Simulation summary

| compound | case | method | remark | Ga-H bond distance [Å] | minimum Ga–O bond length [Å] | longest Ga-O bond distance [Å] |
|---|---|---|---|---|---|---|
| clean β-Ga₂O₃(010) slab | surface Ga atom (bonded to H and 3 O; 0.2 Å above the adsorbate-free surface's top heavy atom) beside reacted SiH3(NiPr2) (split into C6H16NSi (on Ga and O) and H (on Ga)), surface coverage 0.73 nm⁻² | r2SCAN+rVV10 | the surface is metastable, as it has a lower form; other products may be lower | 1.53 | 1.77 | 2.17 |